SevenNet-0 (machine-learned potential) gives K2MgBrClI2 [Immm] (remark: doubtful: the cell and its end members may not have kept one structure) a ΔH<sub>mix</sub> relative to K<sub>2</sub>MgCl<sub>2</sub>I<sub>2</sub> (I4/mmm) and K<sub>2</sub>MgBr<sub>2</sub>I<sub>2</sub> (I4/mmm) of -0.641 meV per atom.